According to r2SCAN+U shifted to the HSE06 gap, MnSr₂TeO₆ (P2₁/c) has a refractive index at 589 nm (along b) of 2.01, a refractive index at 589 nm (at 12° from a) of 2.01 and a refractive index at 589 nm (at 23° from c) of 2.02.
At the r2SCAN+rVV10 level, PdMnTe₃ (Pm) shows a states at Fermi level with spin-orbit coupling of 0.42 per eV per atom.
At the HSE06 level, LiCaSnN (I4mm) shows a calculated band gap with spin-orbit coupling of 0.00 eV.
According to r2SCAN+rVV10 shifted to the HSE06 gap, ScYLi₂Te₄ (P2/m) has a refractive index at long wavelengths of 2.86, an electronic permittivity of 8.18, a refractive index at 589 nm of 3.46, a birefringence at long wavelengths of 0.182, a birefringence at 589 nm of 0.526 and an onset of direct absorption at 1 per μm of 2.19 eV.
At the r2SCAN level, Fe₈Ta₃Ti (R3m) shows a site moments (Ti) of -0.87 μB.
At the r2SCAN level, CuIr₂Nb (I4/mmm) shows a mean Bader charge (Nb) of 1.59 e, a mean Bader charge (Ir) of -0.86 e and a mean Bader charge (Cu) of 0.13 e.
At the r2SCAN level, Al₂Zn₉Ba₃ (Immm) shows a reflectance (450 nm) of 60 %, a reflectance (550 nm) of 59 %, a reflectance (633 nm) of 61 % and a reflectance (650 nm) of 61 %.
At the r2SCAN level, AgSc₄S₂ (Cmcm) shows a nearest neighbours (Sc–S) of 2.54 Å and a nearest neighbours (Sc–Ag) of 2.81 Å.